DFT results

compound  symmetry  system  method  average DOS within approximately ±0.4 eV of the Fermi level [states/eV per atom]
Ag3In7Sn2  P3m1, #156  neutral Sn on the In site (SnIn) (site 2 of 7), 36 atoms per supercell  DFT-PBEsol  0.398